{"compound": "YLuCo4Ge4", "space_group": "Cmmm", "method": "LAK", "remark": "doubtful: it includes the strain energy of another functional's geometry", "formation energy referenced to the I4/mmm phases of YCo2Ge2 and LuCo2Ge2 [meV/atom]": 1.599}